1. FeCo5Ga2 (space group No. 139), -1% uniaxial strain along [100]: PBEsol total magnetic moment per atom 1.13 Bohr magnetons per atom
2. K2PtCl6 (space group P4/mnc): PBEsol density 3.516 g/cm3, ⟨d_NN⟩ 2.534 Å, unit-cell edge length a 6.826 Å, cell length c 9.852 Å, average distance from the Cl site to its first coordination shell 2.317 Å; vs experiment: K2PtCl6 (Fm-3m): density 3.499 g/cm³
3. C28H22O2S4 (space group No. 14), at 2 GPa: HLE17 effective mass of electrons 2.52 mₑ
4. HgZn4S2Te3 (space group Cm), -1.5% biaxial strain in the (001) plane: Stillinger-Weber (force field) ΔE vs. the undeformed cell 4.050 meV atom⁻¹, mean in-plane stress (negative in compression) -1.724 GPa